DFT results

According to HSE06, the Sn_Si–Ge_Si complex in α-quartz silicon(IV) oxide (charge -1, spin 1/2, about C1 symmetry, nucleus: O with 1 Si at 1.59 Å and 1 Sn at 2.02 Å, 2.02 Å from the atom with the most spin) (remark: a lower, rearranged state exists) has an isotropic ¹⁷O hyperfine coupling a of -118 MHz, an axial ¹⁷O hyperfine coupling b (A∥ = a + 2b) of -24.9 MHz, a net spin on the atom (in its Voronoi cell) of 0.156 electrons, a net s spin on the atom (in its PAW sphere) of 0.014 electrons and a net p spin on the atom (in its PAW sphere) of 0.121 electrons.
According to PBEsol on HSE06 geometries, the Si_Al–Hf_Al complex in θ-aluminum(III) oxide (charge -1, spin 1/2, on the Al site with 4 O at a mean 1.77 Å and the Al site with 6 O at a mean 1.93 Å, about Cs symmetry, nucleus: O with 2 Al at 1.76 to 1.78 Å and 1 Hf at 2.04 Å, 2.04 Å from the atom with the most spin, mean of 2 alike) has an isotropic ¹⁷O hyperfine coupling a of -25.6 MHz, an axial ¹⁷O hyperfine coupling b (A∥ = a + 2b) of -7.22 MHz, a quadrupole coupling eQVzz/h of ¹⁷O of -1.62 MHz and a net spin on the atom (in its Voronoi cell) of 0.065 electrons.
According to r²SCAN on HSE06 geometries, the H_i–La_Zr complex in ordered Hf0.5Zr0.5O2 (space group Pc, monoclinic) (polar orthorhombic phase, Hf and Zr in alternate (001) planes, charge +1, spin 1/2, about C1 symmetry, nucleus: O with 1 O at 2.07 Å, 1 Hf at 2.08 Å, 1 Zr at 2.12 Å and 1 La at 2.31 Å, with the most spin) (remark: a lower, rearranged state exists; in a test radical the isotropic part was over 25% off the all-electron value) has an isotropic ¹⁷O hyperfine coupling a of -83.2 MHz and an axial ¹⁷O hyperfine coupling b (A∥ = a + 2b) of -80.7 MHz.
According to HSE06, the Ti_Ga–C_O complex in beta-gallium sesquioxide (space group C2/m, monoclinic) (charge 0, spin 1/2, on the Ga site with 6 O at a mean 2.00 Å and the O site with 3 Ga at a mean 1.87 Å, about Cs symmetry, nucleus: O with 3 Ga at 1.84 to 1.96 Å, 3.02 Å from the atom with the most spin) (remark: this charge is never the stable one) has an isotropic ¹⁷O hyperfine coupling a of -8.76 MHz, an axial ¹⁷O hyperfine coupling b (A∥ = a + 2b) of -3.85 MHz, a quadrupole coupling eQVzz/h of ¹⁷O of 6.49 MHz, a field-gradient asymmetry η of 0.00, a net spin on the atom (in its Voronoi cell) of 0.027 electrons and a net s spin on the atom (in its PAW sphere) of 0.001 electrons.